DFT results

r²SCAN+rVV10 run on rhombohedral AsP3Te3Y8 in R-3m finished: N(EF) = 0.44 per eV per atom
r²SCAN+U shifted to the HSE06 gap run on monoclinic Bi5FeO15Ti3 in Cm finished: static refractive index n(0) = 2.34, high-frequency relative permittivity = 5.48, index of refraction at 589 nm = 2.43, birefringence in the long-wavelength limit = 0.051, birefringence (λ = 589 nm) = 0.064, Abbe coefficient = 22
r2SCAN meta-GGA run on tetragonal AuCoNSr2 in P4/mmm finished: interband contribution to ε2 at 0.5 eV = 23, interband contribution to ε2 at 0.75 eV = 15, interband contribution to ε2 at 1 eV = 20, interband contribution to ε2 at 1.25 eV = 13, interband contribution to ε2 at 1.5 eV = 8.4, interband contribution to ε2 at 2 eV = 8.2
r²SCAN+rVV10 run on monoclinic Cl3InNaRb in P21/m finished: hull distance = 111 meV/atom, cohesion energy = 3.16 eV/atom, mass density = 2.78 g/cc
r²SCAN+rVV10 run on triclinic C6H13N3O11P2Zn2 in P-1 finished: minimum Zn–O interatomic distance = 1.90 Å
r2SCAN meta-GGA run on tetragonal Nb4Sb4Ta in I4/m (remark: metallic, and in good metals electrons carry most of the heat) finished: bulk-to-shear modulus ratio = 1.81, speed of longitudinal sound waves = 4.45 km s⁻¹, shear wave velocity = 2.51 km s⁻¹, mean acoustic wave velocity = 2.79 km s⁻¹, Debye temperature (ΘD) = 299 K, minimum lattice thermal conductivity = 0.68 W/(m K)
r2SCAN meta-GGA run on cubic CrRu2Sn in Fm-3m finished: average Bader volume of Ru = 17.2 Å3, average Bader volume of Cr = 10.1 Å3, average Bader volume of Sn = 14.7 Å3
HSE06 hybrid DFT run on C12S2Cl10 in C2/c finished: computed band gap = 3.52 eV